DFT results

GaAl₂P₃ (Cc) by r2SCAN+D3(BJ) (remark: doubtful: it includes the strain energy of another functional's geometry) → formation energy -0.7 eV per atom
ordered Mg₀.₈Zn₀.₂S₀.₂Se₀.₈ (P1) by PBEsol → formation energy -1.1 eV per atom
CuZnO₂ (P3m1) by SevenNet-l3i5 (machine-learned potential) → formation energy -0.9 eV per atom
Mg5Sb (Cmmm) by MACE-MPA-0 (machine-learned potential) → formation energy -0.1 eV per atom
TaMnFe₂Co₄As₄ (Pm) by SevenNet-l3i5 (machine-learned potential) → formation energy -0.3 eV per atom
In₂PbF₄ (I4/mmm) by rVV10 → formation energy -2.1 eV per atom
LaIn₃Bi₂ (C2/c) by WC (remark: doubtful: it includes the strain energy of another functional's geometry) → formation energy -0.3 eV per atom
sodium thioarsenate (Pmn2₁) by PET-OMAD-S (machine-learned potential) → formation energy -0.7 eV per atom
Cs₂TaBr₆ (P-3m1) by HSE06 (remark: doubtful: it includes the strain energy of another functional's geometry) → formation energy -1.5 eV per atom
SrZn₂InGa (Imm2) by BLYP (remark: doubtful: it includes the strain energy of another functional's geometry) → formation energy -0.3 eV per atom
Ti₅Ru₄Ga (P4/mmm) by r2SCAN+SOC → formation energy -0.7 eV per atom
BeZnS₂ (Pmn2₁) by PBEsol → formation energy -0.9 eV per atom
Pb₄SnSSe₄ (I4/m) by HSE06 → formation energy -0.5 eV per atom
Fe₆BGe₂ (P-62m) by WC → formation energy -0.2 eV per atom
Mg₂GaPN₄ (Pmn2₁) by HSE06 → formation energy -0.9 eV per atom
Ta2WMo8 (C2/m) by PET-OMat-S (machine-learned potential) → formation energy -0.1 eV per atom